DFT results

The F-S pair, with F off-centre on a vacant Ru site and S on the Ru site, in Ru (P63/mmc) (periodic simulation cell of 96 sites) was studied in PBEsol on rescaled r²SCAN geometries (remark: not checked against measurements; may include binding to the vacancy beside F; the two sharing one site, which wasn't tried, may be lower; the interaction reaches far, so further shells and periodic images may matter; only an order of magnitude, with no vibrational entropy), where its log10 of the equilibrium pairing constant (the pairs' concentration over the product of the lone atoms', all per host atom, in dilute solution at 100 °C) equals 18.3 and its log10 of the equilibrium pairing constant (the pairs' concentration over the product of the lone atoms', all per host atom, in dilute solution at 400 °C) equals 10.2.
Within r2SCAN, the Si-O complex (substitutional Si and off-center substitutional O on two Ir sites) in Ir (Fm-3m) (periodic simulation cell of 108 sites) (remark: not checked against measurements; may include binding to the vacancy beside O; the interaction reaches far, so further shells and periodic images may matter; only an order of magnitude, with no vibrational entropy) is found to have a log10 of the equilibrium pairing constant (the pairs' concentration over the product of the lone atoms', all per host atom, in dilute solution at 100 °C) of 18.6 and a log10 of the equilibrium pairing constant (the pairs' concentration over the product of the lone atoms', all per host atom, in dilute solution at 400 °C) of 10.5.